Calculated properties

ferroelectric orthorhombic hafnium oxide, O_i–O_i center, charge +1, spin 1/2, about C1 symmetry, nucleus: O with 3 Hf at 2.07 to 2.16 Å, 2.63 Å from the atom with the most spin by r2SCAN on HSE06 geometries (remark: this charge is never the stable one; the electron may be partly the host's own) => quadrupole coupling eQVzz/h of ¹⁷O 2.05 MHz, net spin on the atom (in its Voronoi cell) 0.019 electrons
protolytic ligand substitution of PtF6(g) with CH3C(O)OH(g) that produces Pt(CH3C(O)O)F5(g) and releases HF(g) by r2SCAN-D4//ωB97X-D3(BJ) (remark: the same calculation in ωB97M-V missed its lab check on activation energies; strong spin-orbit coupling is left out) => activation enthalpy at 298 K (from separated reactants, triplet path) 41.8 kJ/mol
Si(111), with one OH on each top Si atom, band of the O-H stretch of weakly hydrogen-bonded OH bonded to Si (mixed with the O-H stretch of OH bonded to Si; one mode per cell) at the reacting site after the step O-H* + SiMe3(NMe2) → O-SiMe3* + HNMe2, 1.2 nm² cell by GGA-PBEsol (remark: an idealized termination; the product may have lower forms) => mean length of the stretching bonds 0.977 Å
an O vacancy with added N near the interface of amorphous SiO2 on amorphous InGaZnO4, 6.3 Å into the amorphous InGaZnO4 from interface 2 by r²SCAN (remark: one site in one model; an unsure charge correction; a lower structure may be missing; not checked against measurements) => binding energy (positive if bound) relative to a free N atom (Fermi level at the CBM of amorphous InGaZnO4) 2.82 eV
HfZrO4 (space group Pc), Al on Zr's site next to F on O's site, polar orthorhombic phase, Hf and Zr in alternate (001) planes, charge -2, on the O site with 2 Zr at 2.04 to 2.16 Å and 1 Hf at 2.13 Å by r²SCAN (remark: such values missed their lab check, which had only other elements) => initial-state Zr 3d binding-energy shift from the perfect crystal (one atom 3.1 Å from the defect's centre) -1.22 eV, initial-state Hf 4f binding-energy shift from the perfect crystal (one atom 3.2 Å from the defect's centre) 0.03 eV, initial-state Hf 4f binding-energy shift from the perfect crystal (one atom 3.5 Å from the defect's centre) -0.76 eV, initial-state Hf 4f binding-energy shift from the perfect crystal (one atom 3.6 Å from the defect's centre) -0.45 eV, initial-state Zr 3d binding-energy shift from the perfect crystal (one atom 3.8 Å from the defect's centre) -0.54 eV, initial-state Zr 3d binding-energy shift from the perfect crystal (one atom 4.3 Å from the defect's centre) -0.91 eV
gaseous MoCl2(OEt), name: dichloro(ethoxo)molybdenum by G0W0@ωB97X-D3(BJ)//ωB97X-D3(BJ) (remark: not checked against measurements) => binding energy of occupied level 19 (counted from the highest, with levels of like energy grouped) 21.2 eV, binding energy of occupied level 20 (counted from the highest, with levels of like energy grouped) 24.3 eV, binding energy of occupied level 21 (counted from the highest, with levels of like energy grouped) 24.8 eV, binding energy of occupied level 22 (counted from the highest, with levels of like energy grouped) 31.0 eV
Ru interstitial in a-ZrSiO4, charge +4, mean over cells' lowest sites by r²SCAN (remark: a learned potential made the glass) => Bader charge of Ru 1.86 e, net spin moment 3 μB
rhombohedral LaAlO3 (space group R-3c), vacancy of Al, net spin 2 μB at charge +1 and 1 μB at charge 0, in a metastable form at charge 0 by r²SCAN (remark: the same atoms are lower as another defect; such energies were too low in their lab check) => vertical emission energy if radiative (electron capture at charge +1) 3.30 eV, vertical photoionization energy (hole release from charge +1) 1.09 eV
bare β-Ga2O3(010), C atom (bonded to 3 H and N; 2.6 Å above the adsorbate-free surface's top heavy atom; one of 5 alike) of intact adsorbed HfCp(NMe2)3, coverage 0.73 per nm² by r2SCAN on r2SCAN+rVV10 geometries (remark: the surface is metastable, as it has a lower form; partly dissociated, with a bond stretched by over 18%; a bond of the surface opens) => Bader charge of C (ground state) 0.28 e, Bader charge of C (with the core hole, counting its charge) -0.82 e, adsorbate's gain of Bader electrons with the core hole (which overstates the charge transfer) 0.19, range of the initial-state C 1s shifts over the like atoms (highest less lowest) 0.74 eV
amorphous In-Ga-Zn oxide (In:Ga:Zn = 2:1:3), O atom (bonded to 1 In, 1 Ga and 1 Zn at 1.82 to 2.08 Å), defect-free, quenched sample 4 by HSE06 on r2SCAN geometries (remark: such values missed their lab check; a learned potential made the glass) => quadrupole coupling C_Q of ¹⁷O 4.99 MHz
hexagonal silicon nitride (space group P63/m), brittle cleavage on a (10-10) plane containing an interstitial hydrogen layer, β-Si3N4-type structure, 4.53 H per nm² or 1 per primitive cell of the plane, neutral cell, cut between atomic planes 1.24 Å apart, with Si outermost on both sides by r²SCAN (remark: not checked against measurements; may depend on the slab's thickness) => change in the relaxed work of separation per H atom (its segregation energy from the crystal to the new surface, negative if it embrittles) -3.50 eV, relative change in the relaxed work of separation (from the pure crystal's) -51.6 %, relaxed work of separation (both faces together) 2.38 J/m²
tetragonal ditantalum silicide (space group I4/mcm), freestanding NW (wire axis ∥ [110], D = 0.84 nm), 30 atoms per repeat, as Ta20Si10, 300 K, current along the wire by r²SCAN (remark: not checked against measurements; partly reconstructed from the ideal cut; magnetic here, unlike the bulk, perhaps spuriously; very sensitive to the Fermi level; another spin state competes) => ballistic conductance (Fermi level shifted by -0.2 eV) 1.80 G₀, ballistic conductance (Fermi level shifted by -0.1 eV) 1.95 G₀, ballistic conductance (Fermi level shifted by +0.1 eV) 1.88 G₀, ballistic conductance (Fermi level shifted by +0.2 eV) 1.92 G₀